{"compound": "Zr", "space_group": "#194", "system": "vacancy-trapped fluorine", "method": "r²SCAN+rVV10 on rescaled r²SCAN geometries", "remark": "not checked against measurements", "base-10 logarithm of the number of vacancies per host atom needed to bind half of the fluorine atoms at 100 °C": -8.3, "base-10 logarithm of the number of vacancies per host atom needed to bind half of the fluorine atoms at 400 °C": -5.0, "base-10 logarithm of the number of vacancies per host atom needed to bind half of the fluorine atoms at 800 °C": -3.4}
{"compound": "Ti-on-Al substitutional defect near the amorphous Al₂O₃/amorphous InGaZnO₄ heterointerface", "system": "within a-Al₂O₃, 0.5 Å beyond interface 2, first shell of 4 O", "method": "hybrid DFT (HSE06)", "remark": "one site in one model; this method missed its lab check", "isotropic part of the 47Ti hyperfine tensor at the atom with the largest spin, charge state 0 [MHz]": 32.6}
{"compound": "bare Ge(100), with buckled dimers (p(2×2))", "system": "C atom (in C6H18N3Sn; bonded to 3 H and N; one of 6 alike) of the adsorbed product of the step Sn(NMe2)4 → Sn(NMe2)3* + NMe2*, coverage 0.78 per nm²", "method": "PBEsol ΔSCF on r²SCAN+rVV10 geometries", "remark": "not checked against measurements; the product may have lower forms", "C 1s binding energy shift with respect to C bound to 3 H and one N in gas-phase TDMASn [eV]": -0.26}
{"compound": "ordered In₀.₂₅Al₀.₇₅P", "space_group": "#215", "system": "interstitial tungsten (Wᵢ), ordered alloy", "method": "DD-RSH-CAM", "nearest-neighbour distance d_NN of W (neighbour: P), charge +3 [angstrom]": 2.63, "nearest-neighbour distance d_NN of W (neighbour: Al), charge +2 [angstrom]": 2.56, "nearest-neighbour distance d_NN of W (neighbour: Al), charge +1 [angstrom]": 2.55, "nearest-neighbour distance d_NN of W (neighbour: Al), charge 0 [angstrom]": 2.53}